[r2SCAN+U] Li5Co3O8 (space group P2/m, No. 10): magnetic moment = 0.00 μB per atom
[r2SCAN+U] KSrCoF6 (space group C2/m): magnetic moment = 0.00 μB per atom